When the recoil ejection of Si(CH3)3 from the surface of a-SiO2 with 2.1 OSiMe3 nm⁻² and 2.1 OH nm⁻² (recoil: 11.59 eV to whole Si(CH3)3, direction: outward normal, surface attachment: 1 Si-O bond, depth of group's Si below highest atom: 2.09 Å, cell: 1.45 nm², temperature: 0 K, one trajectory) is calculated with r2SCAN molecular dynamics (remark: a learned potential made the glass), the E_k of Si(CH3)3 normal to the surface (t = 10.3 fs) is 9.85 eV, the E_k of Si(CH3)3 normal to the surface (t = 20.8 fs) is 7.76 eV, the E_k of Si(CH3)3 normal to the surface (t = 31.3 fs) is 6.09 eV, the E_k of Si(CH3)3 normal to the surface (t = 44.8 fs) is 4.48 eV, the E_k of Si(CH3)3 normal to the surface (t = 61.3 fs) is 3.02 eV and the E_k of Si(CH3)3 normal to the surface (t = 80.8 fs) is 1.98 eV.